First-principles data

OH-terminated amorphous SiO2 (4.1 OH nm⁻²), Si atom (in a molecule with no bond to the surface; bonded to 4 I) of intact adsorbed SiI4, adsorbate coverage of 0.69 per nm² by r²SCAN ΔSCF on r²SCAN+rVV10 geometries (remark: not checked against measurements; one small patch, and a learned potential made the glass; the surface is metastable, as it has a lower form) → core-level Si 2p3/2 binding-energy shift (relative to Si bonded to 4 I in gaseous SiI4) -0.70 eV, initial-state part of the Si 2p3/2 shift (relative to Si bonded to 4 I in gaseous SiI4) -0.03 eV, final-state (screening) part of the Si 2p3/2 shift (relative to Si bonded to 4 I in gaseous SiI4) -0.67 eV
hydroxylated (-111) surface of monoclinic HfO2 with 2.3 terminal and 2.3 bridging OH groups per nm², Si atom (in H3OSi; bonded to 2 H and O, and to 2 O of the surface) of the adsorbed product of the step O-SiH2(NEt2)* + H2O → O-SiH2(OH)* + HNEt2 (earlier: SiH2(NEt2)2 binds at O-H and loses NEt2 as HNEt2), adsorbate coverage of 0.76 per nm² by HSE06 ΔSCF on r²SCAN+rVV10 geometries (remark: not checked against measurements; the product may have lower forms) → core-level Si 2p3/2 binding-energy shift (relative to Si bonded to 2 H and 2 N in gaseous SiH2(NEt2)2) 0.56 eV